Computed values

Formula & Symmetry & Functional & Remark & Result \\
\hline
Fr2NiF5 & P4/mmm, tetragonal & r2SCAN+U shifted to the HSE06 gap & - & direct absorption edge (α = 1 μm⁻¹) 4.18 eV; calculated onset–gap separation (E_onset − E_gap) 0.56 eV; direct absorption edge (α = 10 μm⁻¹) 5.13 eV; 589 nm absorption coefficient due to k-conserving transitions 0.00 per μm; ideal solar cell efficiency for a 0.5 μm thick absorber with direct absorption only 0.0 % \\
Ba2Mg5Zn5 & Pmmm & r2SCAN & - & mean atomic volume 24.1 Å3/atom \\
FeCoPd2 & Cm, monoclinic & r2SCAN & - & avg. Bader charge (Fe) 0.60 e; avg. Bader charge (Co) 0.27 e; avg. Bader charge (Pd) -0.43 e \\
CuMnFeTe4 & P4_122, tetragonal & r2SCAN & - & ΔHf -0.21 eV per atom \\
Pb2CuO2Cl2 & I4/mmm, tetragonal & r2SCAN+rVV10 & - & mh* (ab plane) 0.47 m0 \\
Hf2InB & P6_3/mmc, hexagonal & r2SCAN & - & average Bader volume per Hf atom 15.0 Å^3; average Bader volume per In atom 29.6 Å^3; average Bader volume per B atom 16.3 Å^3 \\
CsKAu2Se2 & Amm2, orthorhombic & r2SCAN+SOC & - & spin-orbit-induced spin splitting in the valence band 0.00 meV; VB spin-splitting coefficient α 0.07 eV Å; conduction band spin-splitting energy 7 meV \\
LaIrSn & Pnma & r2SCAN & - & interband contribution to ε2 at 0.5 eV 49; interband contribution to ε2 at 0.75 eV 47; interband contribution to ε2 at 1 eV 43; interband contribution to ε2 at 1.25 eV 33; interband contribution to ε2 at 1.5 eV 20; interband contribution to ε2 at 2 eV 13 \\
NiAs-type NiBi & P63/mmc & r2SCAN & - & average Bader volume per Ni atom 13.9 Å^3; average Bader volume per Bi atom 24.6 Å^3 \\
CaAsP & Pm, monoclinic & r2SCAN & - & shear modulus of elasticity 35.8 GPa; modulus of elasticity 88.4 GPa; Poisson ratio 0.23; D_calc 3.71 g/cm3; B 53.5 GPa; universal anisotropy index A^U 0.44 \\
Sr2Ni(SeO3)2Cl2 & P2_1/c, monoclinic & r2SCAN+U & - & electron density-of-states effective mass 24 m0; 300 K effective density of conduction-band states NC 2.9e+21 cm⁻³; energy distance to the next-lowest conduction band with the same spin orientation 0.00 eV; effective mass of a hole (m*h) 6.2 m0; hole density-of-states effective mass 11 m0; NV (300 K) 9.2e+20 cm⁻³ \\
K3Fe(SO4)3 & R-3, rhombohedral & r2SCAN+U & - & magnitude of the S quadrupole coupling constant 4.89 MHz; highest ν_NQR(S) 2.78 MHz \\
Ba3PdAu3 & Imm2, orthorhombic & r2SCAN & - & barium 5d density of states at the Fermi energy per eV per barium atom 0.58; palladium 4d density of states at the Fermi energy per eV per palladium atom 0.14; gold 5d density of states at the Fermi energy per eV per gold atom 0.044 \\
BaSr4In & P4/mmm, tetragonal & r2SCAN & - & calculated bandgap energy 0.00 eV \\
Na4NiRuO6 & C2, monoclinic & r2SCAN+U & - & electron density-of-states effective mass 13 m0; 300 K effective density of conduction-band states NC 1.1e+21 cm⁻³; energy distance to the next-lowest conduction band with the same spin orientation 0.73 eV; effective mass of a hole (m*h) 11 m0; hole density-of-states effective mass 17 m0; NV (300 K) 1.8e+21 cm⁻³ \\
Nb2CuSb3 & P-4m2, tetragonal & r2SCAN & - & stiffness matrix element C11 200 GPa; stiffness matrix element C12 97.5 GPa; stiffness matrix element C13 81.2 GPa; stiffness matrix element C33 237 GPa; stiffness matrix element C44 82.0 GPa; stiffness matrix element C66 120 GPa \\
LaNiPdSnSb & P4/nmm, tetragonal & r2SCAN & - & antimony 5s density of states at the Fermi energy per eV per antimony atom 0.027; antimony 5p density of states at the Fermi energy per eV per antimony atom 0.35 \\
Cu3AlSe4 & I-42m, tetragonal & r2SCAN & metallic, and in good metals electrons carry most of the heat & K/G 4.02; longitudinal acoustic velocity 4.31 km/s; shear-wave speed cs 1.86 km/s; vm 2.10 km/s; TD 227 K; minimum lattice thermal conductivity κ_min 0.59 W/mK \\
CaMnTeO6 & P-31c, trigonal & HSE06 & - & maximum absolute local magnetic moment on Mn (atomic-sphere integration) 2.63 μB \\
La2CuGe3 & Fmmm, orthorhombic & r2SCAN & - & interband contribution to ε2 at 3 eV 14; interband contribution to ε2 at 5 eV 8.9 \\
Mg14NiCu & Amm2, orthorhombic & r2SCAN & - & calculated bandgap energy 0.00 eV \\
scandium carbodiimide (Sc2(CN2)3) & R-3c, rhombohedral & GW (G0W0 from r2SCAN) & - & calculated bandgap energy 5.57 eV \\
MgH2P2O6·4H2O & P-1, triclinic & r2SCAN+rVV10 & - & stiffness matrix element C11 81.8 GPa; stiffness matrix element C12 20.1 GPa; stiffness matrix element C13 33.0 GPa; stiffness matrix element C22 44.9 GPa; stiffness matrix element C23 44.8 GPa; stiffness matrix element C33 97.7 GPa \\
C13H7F4N & Pc & r2SCAN+rVV10 shifted to the HSE06 gap & - & n∞ 1.88; electronic dielectric constant 3.52; refractive index at 589 nm 2.01; double refraction at long wavelengths 0.161; 589 nm birefringence 0.257; Abbe number 7.0 \\